crystal & functional & C-H bond length in the transition state (breaking bond) [angstrom] & H–O distance in the transition state, forming bond [angstrom] & imaginary frequency of the transition state (magnitude, rigid slab) [cm^-1] & net charge on the adsorbate at the saddle point (Bader partitioning) [e] & zero-point energy correction to the forward activation energy [eV] \\
\hline
cyclo[CH(O)CHCHCH2CHCH]* + O* → cyclo[CH(O)CHCHCHCHCH]* + OH* on Ir(100) & rev-vdW-DF2 & 1.31 & 1.19 & 951 & -1.04 & -0.15 \\